Simulation summary

Compound; Space group; System; Method; Remark; Result
Ti3TaGa2N2; P3m1; Mn substituting for Ti (site 2 of 3), 1 in 12; DFT-PBEsol; -; "density of states within about 0.4 eV of the Fermi level 0.470 states/eV per atom; spin polarisation near the Fermi level 1.43 %; net spin moment of the cell 2.458 μB; largest spin moment on one atom 2.357 μB"
Co2HfSi2; I4/mmm, No. 139; Fe at the Co position, 1 in 10; r2SCAN+rVV10; -; substitution energy 0.5 eV
CaTiF6 (calcium hexafluorotitanate); C2/m, No. 12; (100) surface plane, 12.3 Å film; r2SCAN+rVV10; -; surface energy 0.4 J/m²
WMoCr; P4/nmm, No. 129; (100) surface plane, 7.6 Å film; DFT-HSE06; -; density of states within about 0.2 eV of the Fermi level 0.576 states/eV per atom
Ir5Pt; P4/mmm, No. 123; (110) surface plane, 3.8 Å film; DFT-PBEsol; -; work function 5.9 eV
Ga2PAs; -; (110) surface slab, about 10 Å thick, with Sb for the outermost As; DFT-PBEsol; -; ionization energy 4.7 eV
RhNi4; I4/mmm, No. 139; (110) surface plane, 7.2 Å film; HSE12s; doubtful: the run may have ended in a false, metastable or unconverged electronic or spin state; magnetic moment 1.1 μB per atom
Zr2Si (dizirconium silicide); I4/mcm, No. 140; Cu at the Si position, 1 in 8; MVS; -; density of states within about 0.4 eV of the Fermi level 0.626 states/eV per atom
W2Rh3Co3; P-6m2, No. 187; -; DFT-PBEsol; -; "density of states within about 0.4 eV of the Fermi level 0.749 states/eV per atom; spin polarisation near the Fermi level -4.18 %; largest spin moment on one atom 0.550 μB"
BaY3Ru; P63/mmc; -; DFT-PBEsol; -; "elastic constant C33 70.41 GPa; elastic constant C44 20.45 GPa; Poisson's ratio (Hill average) 0.217; longitudinal speed of sound in a polycrystal 3.374 km/s; transverse speed of sound in a polycrystal 2.029 km/s; elastic Debye temperature 211.0 K"
CoPd; P-6m2; Ni substituting for Pd (site 1 of 2), 25% Ni; DFT-PBEsol; -; "density of states within about 0.4 eV of the Fermi level 1.087 states/eV per atom; spin polarisation near the Fermi level -61.31 %; net spin moment of the cell 8.7 μB; largest spin moment on one atom 1.907 μB"
BaCaZn; -; (110) surface slab, about 11 Å thick; HISS; -; work function 2.6 eV
Tl4InI5; Immm, No. 71; -; DFT-HSE06; -; volume 45 Å³ per atom
HfTiNi2; P21/m; -; DFT-r2SCAN; -; volume 15 Å³ per atom
Ni7Sn; Fm-3m, No. 225; Co at the Ni position (next to 12 Ni), 1 in 28; DFT-PBEsol; -; "lattice constant a 7.158 Å; mean distance from the doped site to its 12 nearest neighbours 2.521 Å; change in volume per atom 0.023 %"
Cd8S3Se5; P3m1, No. 156; -; AM05; -; "theoretical widest gap near the Fermi level 0.665 eV; theoretical gap between filled and empty levels 0.665 eV"